TiAs (P-6m2, hexagonal)
functional: LDA
remark: without LO-TO splitting
top zone-centre optical mode: 288 cm⁻¹

KHBr2 (R-3m, rhombohedral)
functional: r2SCAN+D3(BJ)
effective mass of electrons: 0.43 m0